Simulation summary

When SrPdTe (P63/mmc, no. 194) is calculated with DFT (PBE), the formation energy from the elements is -1.15 eV atom⁻¹.

We ran r2SCAN0 on CsBePO4 (Pnma, no. 62) and found that its formation energy from the elements is -2.75 eV atom⁻¹.

When AgSr2AuO4 (C2/m, no. 12) is calculated with HSE06 hybrid DFT, the formation energy from the elements is -1.50 eV atom⁻¹.

We ran r2SCAN meta-GGA on MnPtO2 (C2/m, no. 12) and found that its formation energy from the elements is -1.40 eV atom⁻¹.

We ran r2SCAN meta-GGA on TlAgPb2F6 (P3m1, no. 156) and found that its formation energy from the elements is -2.10 eV atom⁻¹.

We ran r2SCAN meta-GGA on Rb2Ba4Si2O9 (C2/m, no. 12) and found that its formation energy from the elements is -2.87 eV atom⁻¹.

When KCrVO6 (P-1, no. 2) is calculated with r2SCAN+rVV10, the formation energy from the elements is -2.21 eV atom⁻¹.

We ran r2SCAN+U on Li2CrO3 (P-1) and found that its formation energy from the elements is -2.22 eV atom⁻¹.

When LaBi2O4Cl (P4/mmm, no. 123) is calculated with r2SCAN+rVV10, the formation energy from the elements is -2.24 eV atom⁻¹.

We ran DFT (PBE) on RbAlO2 (Pna21) and found that its formation energy from the elements is -2.51 eV atom⁻¹.

We ran r2SCAN meta-GGA on GdPtSn (F-43m, no. 216) and found that its formation energy from the elements is -1.06 eV atom⁻¹.

When FrTaCl6 (F-43m, no. 216) is calculated with HSEsol, the formation energy from the elements is -1.71 eV atom⁻¹.

When ThZr2H7 (I41md, no. 109) is calculated with r2SCAN meta-GGA, the formation energy from the elements is -0.56 eV atom⁻¹.

When SrAuTeF (Cmme, no. 67) is calculated with r2SCAN+rVV10, the formation energy from the elements is -2.09 eV atom⁻¹.

When LiV2O2F (I4/mmm, no. 139) is calculated with r2SCAN+rVV10, the formation energy from the elements is -2.48 eV atom⁻¹.

We ran r2SCAN+rVV10 on Rb2LiCuCl6 (Fm-3m) and found that its formation energy from the elements is -1.62 eV atom⁻¹.

We ran r2SCAN meta-GGA on Sr3EuO4 (Pm-3m) and found that its formation energy from the elements is -2.97 eV atom⁻¹.

When Sc2O2(SO4) (C2/c) is calculated with r2SCAN+rVV10, the formation energy from the elements is -2.83 eV atom⁻¹.

We ran r2SCAN meta-GGA on Ti9N (P6322, no. 182) and found that its formation energy from the elements is -0.41 eV atom⁻¹.

We ran r2SCAN meta-GGA on KMgZr2F11 (P1, no. 1) and found that its formation energy from the elements is -3.89 eV atom⁻¹.

When TaNb2B2 (P4/mbm, no. 127) is calculated with DFT (PBE), the formation energy from the elements is -0.67 eV atom⁻¹.

We ran HSE06 hybrid DFT on hexagonal GeO2 and found that its formation energy from the elements is -1.68 eV atom⁻¹. In the lab, it shows a formation enthalpy of -131.7 kcal/mol (quartz type).

When NiPtO2 (P63/mmc, no. 194) is calculated with r2SCAN meta-GGA, the formation energy from the elements is -0.92 eV atom⁻¹.

When Hf2Co3Si4 (Cmce, no. 64) is calculated with r2SCAN meta-GGA, the formation energy from the elements is -0.69 eV atom⁻¹.